Calculations on the aqueous-phase deprotonation step [GeF3(OH)(H2O)2] → [GeF3(OH)2]⁻ + H2O + H⁺ with r2SCAN-D4/SMD//B3LYP-D4 with no outer waters and a literature proton hydration energy (remark: the same calculation in ωB97M-V/SMD missed its lab check; the method's mean absolute error on like measurements is 4.0 log units) yield a dissociation constant (pKa, 25 °C) of -3.3. With ωB97M-V/SMD//B3LYP-D4 with 12 explicit outer waters, we obtain for the reaction [Ru(C2H3O2)(H2O)5]²⁺ ⇌ [Ru(C2H3O2)(OH)(H2O)4]⁺ + H⁺ in aqueous solution (ligand, in any protonation state: acetate) (remark: this method missed its lab check; the method's mean absolute error on like measurements is 1.6 log units; a structure keeps a stray imaginary mode) a dissociation constant (pKa, 25 °C) of 2.7 and a standard-state reaction Gibbs free energy (25 °C) of 15.2 kJ mol⁻¹. With LC-ωPBE-D3(BJ)/SMD//B3LYP-D4 with no outer waters and a literature proton hydration energy, we obtain for the formation of neutral [Sb(OH)3] plus H2O and H⁺ from the [Sb(OH)2(H2O)2]⁺ cation in water (remark: the same calculation in ωB97M-V/SMD missed its lab check; the method's mean absolute error on like measurements is 4.1 log units) a dissociation constant (pKa, 25 °C) of -2.9. Calculations on the acid dissociation [SeO2(OH)2] ⇌ [SeO3(OH)]⁻ + H⁺ in water with ωB97M-V/C-PCM//B3LYP-D4 with no outer waters and a literature proton hydration energy (remark: the same calculation in ωB97M-V/SMD missed its lab check) yield a dissociation constant (pKa, 25 °C) of -7.9. Calculations on the acid dissociation [As(OH)2(H2O)]⁺ ⇌ [As(OH)3] + H⁺ in water with PBE0-D3(BJ)/SMD//B3LYP-D4 with no outer waters and a literature proton hydration energy (remark: the same calculation in ωB97M-V/SMD missed its lab check; the method's mean absolute error on like measurements is 4.1 log units) yield a dissociation constant (pKa, 25 °C) of -8.5. Calculations on the dissociation of C6H9N3O2 into H⁺ and C6H8N3O2⁻ in aqueous solution (ligand, in any protonation state: L-histidinate) with ωB97M-V/SMD//B3LYP-D4 with 12 explicit outer waters (remark: the method's mean absolute error on like measurements is 1.1 log units) yield a dissociation constant (pKa, 25 °C) of 9.9 and a standard-state reaction Gibbs free energy (25 °C) of 56.5 kJ mol⁻¹. With ωB97M-V/SMD//B3LYP-D4 with 12 explicit outer waters, we obtain for the aqueous equilibrium [NbF4(OH)(H2O)] ⇌ [NbOF4(H2O)]⁻ + H⁺ (remark: this method missed its lab check; the method's mean absolute error on like measurements is 1.6 log units; a species often fell apart among outer waters) a dissociation constant (pKa, 25 °C) of -4.4 and a standard-state reaction Gibbs free energy (25 °C) of -25.4 kJ mol⁻¹. Calculations on the dissociation of H2SO3 into H⁺ and HSO3⁻ in aqueous solution (ligand, in any protonation state: sulfite) with PBE0-D3(BJ)/SMD//B3LYP-D4 with 12 explicit outer waters (remark: the method's mean absolute error on like measurements is 1.6 log units) yield a dissociation constant (pKa, 25 °C) of -0.8. Calculations on the reaction [Pb(NH3)2(H2O)2]²⁺ ⇌ [Pb(NH3)2(OH)(H2O)]⁺ + H⁺ in aqueous solution with ωB97M-V/C-PCM//B3LYP-D4 with no outer waters and a literature proton hydration energy (remark: the same calculation in ωB97M-V/SMD missed its lab check) yield a dissociation constant (pKa, 25 °C) of 3.3. Calculations on the aqueous equilibrium [Ru(C2H5O7P2)(H2O)4] ⇌ [Ru(C2H5O7P2)(OH)(H2O)3]⁻ + H⁺ (ligand, in any protonation state: 1-hydroxyethane-1,1-diphosphonate) with ωB97M-V/SMD//B3LYP-D4 with 12 explicit outer waters (remark: this method missed its lab check; the method's mean absolute error on like measurements is 1.6 log units) yield a dissociation constant (pKa, 25 °C) of 4.5 and a standard-state reaction Gibbs free energy (25 °C) of 25.5 kJ mol⁻¹. Calculations on the acid dissociation [RuF2(H2O)4]⁺ ⇌ [RuF2(OH)(H2O)3] + H⁺ in water with ωB97M-V/C-PCM//B3LYP-D4 with no outer waters and a literature proton hydration energy (remark: the same calculation in ωB97M-V/SMD missed its lab check) yield a dissociation constant (pKa, 25 °C) of -0.1. With PBE0-D3(BJ)/SMD//B3LYP-D4 with no outer waters and a literature proton hydration energy, we obtain for the dissociation of C3H4N2 into H⁺ and C3H3N2⁻ in aqueous solution (ligand, in any protonation state: imidazole) (remark: the same calculation in ωB97M-V/SMD missed its lab check; the method's mean absolute error on like measurements is 3.8 log units) a dissociation constant (pKa, 25 °C) of 19.6. With ωB97M-V/SMD//B3LYP-D4 with 12 explicit outer waters plus a DLPNO-CCSD(T) correction found without them, we obtain for the dissociation of HSO3⁻ into H⁺ and SO3²⁻ in water (ligand, in any protonation state: sulfite) (remark: the method's mean absolute error on like measurements is 1.0 log units) a dissociation constant (pKa, 25 °C) of 6.9. Calculations on the acid dissociation [Ge(HO2)(OH)3(H2O)] ⇌ [Ge(HO2)(OH)4]⁻ + H⁺ in water (ligand, in any protonation state: peroxide) with DLPNO-CCSD(T)/CBS//B3LYP-D4 plus ωB97M-V/SMD solvation with no outer waters and a literature proton hydration energy (remark: the same calculation in ωB97M-V/SMD missed its lab check; the method's mean absolute error on like measurements is 4.4 log units) yield a dissociation constant (pKa, 25 °C) of 5.1. Calculations on the loss of H⁺ from the C3H8NO3⁺ cation to give neutral C3H7NO3 in water (ligand, in any protonation state: L-serinate) with ωB97M-V/C-PCM//B3LYP-D4 with no outer waters and a literature proton hydration energy (remark: the same calculation in ωB97M-V/SMD missed its lab check) yield a dissociation constant (pKa, 25 °C) of 0.7. Calculations on the reaction [Ru(H2O)6]²⁺ ⇌ [Ru(OH)(H2O)5]⁺ + H⁺ in aqueous solution with PBE0-D3(BJ)/SMD//B3LYP-D4 with no outer waters and a literature proton hydration energy (remark: the same calculation in ωB97M-V/SMD missed its lab check; the method's mean absolute error on like measurements is 4.1 log units) yield a dissociation constant (pKa, 25 °C) of 10.9. With r2SCAN-D4/SMD//B3LYP-D4 with no outer waters and a literature proton hydration energy, we obtain for the acid dissociation [Zr(OH)3(H2O)3]⁺ ⇌ [Zr(OH)4(H2O)2] + H⁺ in water (remark: the same calculation in ωB97M-V/SMD missed its lab check; the method's mean absolute error on like measurements is 4.0 log units) a dissociation constant (pKa, 25 °C) of 4.5. Calculations on the acid dissociation [Ni(OH)2(H2O)4] ⇌ [Ni(OH)3(H2O)3]⁻ + H⁺ in water with ωB97M-V/SMD//B3LYP-D4 with 12 explicit outer waters (remark: this method missed its lab check; the method's mean absolute error on like measurements is 1.6 log units) yield a dissociation constant (pKa, 25 °C) of 11.0 and a standard-state reaction Gibbs free energy (25 °C) of 62.7 kJ mol⁻¹. Calculations on the aqueous equilibrium [Cu(C3H4N2)(H2O)5]²⁺ ⇌ [Cu(C3H4N2)(OH)(H2O)3]⁺ + H2O + H⁺ (ligand, in any protonation state: pyrazole) with LC-ωPBE-D3(BJ)/SMD//B3LYP-D4 with no outer waters and a literature proton hydration energy (remark: the same calculation in ωB97M-V/SMD missed its lab check; the method's mean absolute error on like measurements is 4.1 log units) yield a dissociation constant (pKa, 25 °C) of 5.7. Calculations on the reaction [AsO2(HO2)(OH)]⁻(aq) ⇌ [AsO3(HO2)]²⁻(aq) + H⁺(aq) (ligand, in any protonation state: peroxide) with ωB97M-V/SMD//B3LYP-D4 with no outer waters and a literature proton hydration energy (remark: this method missed its lab check; the method's mean absolute error on like measurements is 4.1 log units) yield a dissociation constant (pKa, 25 °C) of 11.4 and a standard-state reaction Gibbs free energy (25 °C) of 64.8 kJ mol⁻¹. With r2SCAN-D4/SMD//B3LYP-D4 with no outer waters and a literature proton hydration energy, we obtain for the aqueous equilibrium [ReO3Cl(H2O)2] ⇌ [ReO3Cl(OH)(H2O)]⁻ + H⁺ (remark: the same calculation in ωB97M-V/SMD missed its lab check; the method's mean absolute error on like measurements is 4.0 log units) a dissociation constant (pKa, 25 °C) of -0.7. Calculations on the acid dissociation [In(C6H5O7)(H2O)3] ⇌ [In(C6H5O7)(OH)(H2O)2]⁻ + H⁺ in water (ligand, in any protonation state: citrate) with ωB97M-V/SMD//B3LYP-D4 with no outer waters and a literature proton hydration energy (remark: this method missed its lab check; the method's mean absolute error on like measurements is 4.1 log units) yield a dissociation constant (pKa, 25 °C) of 3.2 and a standard-state reaction Gibbs free energy (25 °C) of 18.2 kJ mol⁻¹. Calculations on the aqueous equilibrium [Ce(H2O)9]⁴⁺ ⇌ [Ce(OH)(H2O)7]³⁺ + H2O + H⁺ with r2SCAN-D4/SMD//B3LYP-D4 with 12 explicit outer waters (remark: the same calculation in ωB97M-V/SMD missed its lab check; the method's mean absolute error on like measurements is 2.6 log units) yield a dissociation constant (pKa, 25 °C) of -1.2. Calculations on the acid dissociation equilibrium [Fe(NH3)2(H2O)4]³⁺ ⇌ [Fe(NH3)2(OH)(H2O)3]²⁺ + H⁺ in water with PBE0-D3(BJ)/SMD//B3LYP-D4 with no outer waters and a literature proton hydration energy (remark: the same calculation in ωB97M-V/SMD missed its lab check; the method's mean absolute error on like measurements is 4.1 log units) yield a dissociation constant (pKa, 25 °C) of -4.4. With ωB97M-V/SMD//B3LYP-D4 with 12 explicit outer waters plus a DLPNO-CCSD(T) correction found without them, we obtain for the aqueous-phase deprotonation [Pb(NH3)(H2O)5]²⁺ → [Pb(NH3)(OH)(H2O)2]⁺ + H⁺ + 2 H2O (remark: the same calculation in ωB97M-V/SMD missed its lab check; the method's mean absolute error on like measurements is 1.9 log units) a dissociation constant (pKa, 25 °C) of 5.9. Calculations on the reaction [Ni(C3H4N2)(H2O)5]²⁺ ⇌ [Ni(C3H4N2)(OH)(H2O)4]⁺ + H⁺ in aqueous solution (ligand, in any protonation state: imidazole) with r2SCAN-D4/SMD//B3LYP-D4 with 12 explicit outer waters (remark: the same calculation in ωB97M-V/SMD missed its lab check; the method's mean absolute error on like measurements is 2.6 log units) yield a dissociation constant (pKa, 25 °C) of 4.5. Calculations on the aqueous equilibrium C6H8N3O2⁻ ⇌ C6H7N3O2²⁻ + H⁺ (ligand, in any protonation state: L-histidinate) with PBE0-D3(BJ)/SMD//B3LYP-D4 with 12 explicit outer waters (remark: the method's mean absolute error on like measurements is 1.6 log units) yield a dissociation constant (pKa, 25 °C) of 13.6. With r2SCAN-D4/SMD//B3LYP-D4 with 12 explicit outer waters, we obtain for the aqueous-phase deprotonation step [CdCl2(H2O)4] → [CdCl2(OH)(H2O)2]⁻ + H2O + H⁺ (remark: the same calculation in ωB97M-V/SMD missed its lab check; the method's mean absolute error on like measurements is 2.6 log units) a dissociation constant (pKa, 25 °C) of 6.6. With LC-ωPBE-D3(BJ)/SMD//B3LYP-D4 with no outer waters and a literature proton hydration energy, we obtain for the acid dissociation [Co(HO2)(H2O)5]⁺ ⇌ [Co(HO2)(OH)(H2O)4] + H⁺ in water (ligand, in any protonation state: peroxide) (remark: the same calculation in ωB97M-V/SMD missed its lab check; the method's mean absolute error on like measurements is 4.1 log units) a dissociation constant (pKa, 25 °C) of 12.9. Calculations on the reaction [Sc(HO2)(H2O)5]²⁺ ⇌ [Sc(HO2)(OH)(H2O)4]⁺ + H⁺ in aqueous solution (ligand, in any protonation state: peroxide) with ωB97M-V/C-PCM//B3LYP-D4 with no outer waters and a literature proton hydration energy (remark: the same calculation in ωB97M-V/SMD missed its lab check) yield a dissociation constant (pKa, 25 °C) of -0.2. Calculations on the aqueous equilibrium C4H5O6⁻ ⇌ C4H4O6²⁻ + H⁺ (ligand, in any protonation state: L-tartrate) with ωB97M-V/SMD//B3LYP-D4 with 12 explicit outer waters (remark: the method's mean absolute error on like measurements is 1.1 log units) yield a dissociation constant (pKa, 25 °C) of 4.5 and a standard-state reaction Gibbs free energy (25 °C) of 25.8 kJ mol⁻¹. Calculations on the reaction [NbO(OH)(H2O)4]²⁺ ⇌ [NbO(OH)2(H2O)3]⁺ + H⁺ in aqueous solution with LC-ωPBE-D3(BJ)/SMD//B3LYP-D4 with no outer waters and a literature proton hydration energy (remark: the same calculation in ωB97M-V/SMD missed its lab check; the method's mean absolute error on like measurements is 4.1 log units) yield a dissociation constant (pKa, 25 °C) of -7.4.